Calculated properties

Formula  Space group  System  Theory  Remark  Result
hexagonal BN  -  carbon substituting for nitrogen next to silicon substituting for boron, expt. lattice, Q = +1, spin state S = 1/2, point symmetry ≈ Cs  r2SCAN on HSE06 geometries  -  total spin population on the B atoms 0.06 electrons; total spin population on the C atoms 0.64 electrons; total spin population on the N atoms 0.28 electrons; total spin population on the Si atoms 0.02 electrons
HfSiO4  I41/amd  B on Si's site next to F on O's site, charge +1, spin 1/2, about Cs symmetry  HSE  -  total spin population on the B atoms -0.02 electrons; total spin population on the F atoms 0.00 electrons; total spin population on the Hf atoms -0.01 electrons; total spin population on the O atoms 1.03 electrons; total spin population on the Si atoms 0.00 electrons
3C-SiC  F-43m  B on C's site next to a vacancy of C, 3C polytype, charge 0, spin 1/2, about Cs symmetry  PBEsol on HSE06 geometries  not a gapped ground state in this method  total spin population on the B atoms 0.00 electrons; total spin population on the C atoms 0.29 electrons; total spin population on the Si atoms 0.71 electrons
diamond cubic Si  -  substitutional boron next to the nickel interstitial, q = 0, S = 1/2, approximate Cs symmetry  DD-PBE0 on HSE06 geometries  another electronic state than HSE06's  total spin population on the B atoms 0.01 electrons; total spin population on the Ni atoms 0.17 electrons; total spin population on the Si atoms 0.82 electrons